At the r²SCAN level, GdInPd [P-62m] shows a formation energy from the elements of -0.86 eV/atom.